Simulation summary

r2SCAN predicts that hexagonal vanadium(II) sulfide (VS) [P6_3/mmc, No. 194] has a vibrational Helmholtz energy A_vib at 50 K of 45 meV/atom, a vibrational Helmholtz energy A_vib at 100 K of 44 meV/atom, a vibrational Helmholtz energy A_vib at 200 K of 32 meV/atom, a vibrational Helmholtz energy A_vib at 298 K of 12 meV/atom, a vibrational Helmholtz energy A_vib at 600 K of -92 meV/atom and a vibrational Helmholtz energy A_vib at 1000 K of -288 meV/atom.
r2SCAN predicts that orthorhombic lanthanum ytterbium oxide (LaYbO3) [Pnma, No. 62] (calculated at 300 K) has a lattice contribution to the thermal conductivity along a within one grain of size 100 nm of 2.1 W/(m·K), an intragrain lattice thermal conductivity along b for a grain size of 100 nm of 1.9 W/(m·K) and a grain-interior phonon thermal conductivity parallel to c at 100 nm grain size of 2.0 W/(m·K).
r2SCAN+rVV10 predicts that cubic rubidium hexabromotellurate(IV) (remark: has imaginary modes) has a phonon ω_min (imaginary modes negative) of -15 1/cm, a highest phonon frequency ω_max of 229 1/cm and a highest LO phonon frequency at Γ of 227 1/cm.
r2SCAN predicts that HgTiO3 [R-3c] (remark: has imaginary modes; without LO-TO splitting) has a top zone-centre optical mode of 759 1/cm.
r2SCAN predicts that orthorhombic Cs2LiPO4 [Cmc2_1, No. 36] (calculated at 300 K) has a lattice thermal conductivity (kL) of 1.2 W/(m·K), a lattice thermal conductivity without isotope scattering of 1.2 W/(m·K), a lattice thermal conductivity κL for 100 nm grains of 0.96 W/(m·K), a phononic thermal diffusivity of 0.67 mm²/s, an isochoric heat capacity Cv of 1.73 MJ/(m³ K) and an anharmonic phonon line width in % of frequency (heat-capacity-weighted average) of 4.2.
r2SCAN gives tetragonal Ca2Mg2GeSi [P4mm, No. 99] a root-mean-square displacement of silicon along the c axis at 298 K of 0.093 angstrom and a root mean square atomic displacement (Si, ⊥ c, 298 K) of 0.092 angstrom.
HSE06 + SOC predicts that holes in Rh6Sn5B2 [P-62m] has a Seebeck coefficient S at T = 300 K and doping concentration 1e+18 cm⁻³ of 5 μV/K, a Seebeck coefficient S at T = 300 K and doping concentration 1e+19 cm⁻³ of 5 μV/K, a Seebeck coefficient S at T = 300 K and doping concentration 1e+20 cm⁻³ of 5 μV/K and a Seebeck coefficient S at T = 300 K and doping concentration 1e+21 cm⁻³ of 6 μV/K.
r2SCAN gives orthorhombic Na2PtO2 [Immm, No. 71] (calculated at 300 K) a median speed of the phonons responsible for heat conduction along the hardest heat-flow direction of 1.7 km/s and a median τph (heat carriers, lowest-κ direction) of 20 ps.
r2SCAN predicts that hexagonal barium aluminum oxide [P6_3, No. 173] has an ε_inf of 2.86, an ε_ionic of 7.90, a refraction index of 1.69, a birefringence magnitude of 0.001, a below-gap reflectance of 0.066 and an electronic contribution to the polarizability of 9.51 Å³ per formula unit.
r2SCAN predicts that Ti2GaN MAX phase has a thermal pressure slope ∂Pth/∂T along a at 300 K of 4.1 MPa/K, a ∂Pb/∂T at constant strain at 300 K of 4.1 MPa/K and a c-axis thermal pressure coefficient at 300 K of 3.8 MPa/K.
HSE06 + SOC predicts that electrons in BeSO4 [I-4] has a highest power factor normalised by the relaxation time at 300 K of 3.2 ×10¹⁰ W/(m K² s), a highest power factor normalised by the relaxation time at 600 K of 8.8 ×10¹⁰ W/(m K² s) and a highest power factor normalised by the relaxation time at 900 K of 16 ×10¹⁰ W/(m K² s).
r2SCAN + SOC gives n-type carriers in orthorhombic BaAg2SnSe4 [I222, No. 23] (remark: The undoped crystal's own electrons and holes change the coefficient by 10 μV/K or more up to 10¹⁸ per cm³ at 600 K and up to 10¹⁹ at 900 K, and the second set's often at heavier doping and lower temperature too. Those values hang on the gap, and on giving electrons and holes the same relaxation time. r2SCAN usually makes a gap too narrow. HSE06 gives these bands a gap of 0.88 eV) a Seebeck coefficient S at T = 300 K and doping concentration 1e+18 cm⁻³ of -335 μV/K, a Seebeck coefficient S at T = 300 K and doping concentration 1e+19 cm⁻³ of -154 μV/K, a Seebeck coefficient S at T = 300 K and doping concentration 1e+20 cm⁻³ of -58 μV/K and a Seebeck coefficient S at T = 300 K and doping concentration 1e+21 cm⁻³ of -50 μV/K.